When Sc5PdAu4 (#123) is calculated with r2SCAN meta-GGA, the imaginary dielectric function ε_2 (interband only) at 0.5 eV is 57, the imaginary dielectric function ε_2 (interband only) at 0.75 eV is 23, the imaginary dielectric function ε_2 (interband only) at 1 eV is 9.4, the imaginary dielectric function ε_2 (interband only) at 1.25 eV is 5.5, the imaginary dielectric function ε_2 (interband only) at 1.5 eV is 5.4 and the imaginary dielectric function ε_2 (interband only) at 2 eV is 4.5. When CaGeSi (#166) is calculated with r2SCAN meta-GGA, the average Bader charge of Ca is 1.37 e, the average Bader charge of Ge is -0.85 e and the average Bader charge of Si is -0.52 e. We ran r2SCAN+rVV10 on KRhRuCl6 (#149) and found that its in-plane electron effective mass m*_ab is 8.9 mₑ and its c-axis electron effective mass is 4.9 mₑ. When Ho3Pd4Ge4 (#71) is calculated with r2SCAN meta-GGA, the reflectivity at 450 nm is 45 %, the reflectivity at 550 nm is 46 %, the reflectivity at 633 nm is 45 % and the reflectivity at 650 nm is 45 %.